First-principles data

Task: estimate the r2SCAN result for Sr<sub>2</sub>CoPtO<sub>6</sub>(100) surface in I4/m, No. 87 (10.5 Å thick film) (remark: doubtful).
Answer: WF 5.35 eV